Simulation summary

Hf4Ru3Rh (Im-3m)
functional: r²SCAN
V/N: 16.9 Å³/atom

Na2CuZnAl3Si2 (Imm2)
functional: RPA on RPBE's orbitals, for r2SCAN's lowest face
RPA surface energy: 0.35 J m-2

AgPbRu2O7 (Imma)
functional: r²SCAN
E_f: -1.01 eV per atom

Li4Cu2SbAsS8 (P-4)
functional: r²SCAN
clamped-ion permittivity ε∞ computed with the r2SCAN functional: 6.20

chalcopyrite InAlAs2 (I-42d)
functional: HSE06 with spin-orbit coupling
calculated electronic band gap: 1.47 eV

Zr2Pd2N (P-3m1)
functional: r²SCAN
total magnetic moment per atom: 0.00 μB/atom

MgBe2F6 (I4/mmm)
functional: HSE06
E_f: -3.46 eV per atom

BeMoO4 (I-4)
functional: r2SCANh
V/N: 19.0 Å³/atom

Zn3MoN4 (Pbca)
functional: r²SCAN
E_f: -0.33 eV per atom

Ag2Cu2TeO6 (C2/m)
functional: HSE06
calculated electronic band gap: 2.29 eV

Mg7V8O15 (Immm)
functional: r²SCAN
bulk modulus B: 180 GPa

HgRhSiO4(OH) (Pnma)
functional: PBEsol
theoretical density: 7.30 g/cm3
decomposition energy ΔEd (compound minus competing phases): 109 meV per atom

Be24C9N4 (I4/mmm), neutral N vacancy
functional: r²SCAN
ΔM_tot per vacancy: 1 μ_B

CdZn3SeS3 (Cm)
functional: r²SCAN
E_f: -0.90 eV per atom

Co4Ni5Ge (Cmmm)
functional: r²SCAN
V/N: 10.8 Å³/atom

GaAsO4 (Pnma)
functional: r2SCAN+rVV10
CB to CB+1 separation ΔE at the CBM k-point: 2.43 eV
minimum VB1–VB2 splitting over states near the VBM: 0.00 eV
effective hole mass mh* along the direction of smallest mass: 1.95 m₀
hole effective mass in the heaviest direction: 4.97 m₀
energy separation between the VBM and the opposite-spin valence band edge: 0.00 eV
vertical energy spacing from the valence band edge to the next band below: 0.07 eV

Ca2HfO4 (Pmc2_1), compare: mixture
functional: LDA
DFT-LDA atomic volume: 13.18 Å³/atom
LDA formation energy: -3.554 eV per atom

Tm6MgS8 (Fm-3m)
functional: r²SCAN
V/N: 20.9 Å³/atom

NaNpO3 (Pnma)
functional: r²SCAN
G-modulus: 34 GPa
modulus of elasticity in tension: 89 GPa

CaHg2Cd2O4(OH)Cl (C2/m)
functional: G0W0 from r2SCAN
calculated Eg^QP (G₀W₀): 2.75 eV

Tl2Hf2O5 (P-1)
functional: r²SCAN
E_f: -2.69 eV per atom

Ba5Ge2N6 (C2/c)
functional: r2SCAN+rVV10
G-modulus: 26 GPa
modulus of elasticity in tension: 69 GPa

Ca4Ni4MnO3(PO4)(P2O7)3 (P1)
functional: r2SCAN+U
theoretical density: 3.69 g/cm3

Ti15Sn4WO40 (P1)
functional: r2SCANh
E_f: -2.97 eV per atom